Computed values

crystal & symmetry & case & functional & remark & formation energy E$_f$ [eV] \\
\hline
MgPb4Se5 & C2/m & neutral Se-on-Pb antisite (site 1 of 2), 30-atom cell, from the pure elements & DFT (r2SCAN) & - & 2.49 \\
TaMoCuAl$_8$ & Cm & neutral Al vacancy (VAl) (next to 8 Al, 1 Mo and 3 Ta), 33-atom cell, from the pure elements & DFT (r2SCAN) & - & 2.41 \\
fluorite PuO$_2$ & - & neutral H at an interstitial site ($\mathrm{H_{i}}$), 24-atom cell, O-rich & DFT (PBEsol) & - & 1.20 \\
Pb$_5$CdSe$_3$Te$_3$ & Pmm2 & neutral Pb vacancy (VPb) (site 5 of 5), 24-atom cell, from the pure elements & DFT (PBEsol) & - & 1.81 \\
Ba2LaNbO6 & P21/c & neutral Nb-on-La antisite, 40-atom cell, from the pure elements & GAM & doubtful: it includes the strain energy of another functional's geometry & 3.05 \\
MgRh2PdB & P4/mmm & neutral Mg-on-Rh antisite, 30-atom cell, from the pure elements & MACE-MPA-0 (machine-learned potential) & - & 0.16 \\
TiP$_2$S$_6$ & R3 & neutral S vacancy (VS) (site 1 of 2), 36-atom cell, from the pure elements & DFT (PBEsol) & doubtful: it includes the strain energy of another functional's geometry & 1.29 \\
Na$_3$FeF$_6$ & P2$_1$/c & neutral F vacancy (VF) (site 1 of 3), 40-atom cell, from the pure elements & r2SCAN+rVV10 & doubtful: it includes the strain energy of another functional's geometry & 4.81 \\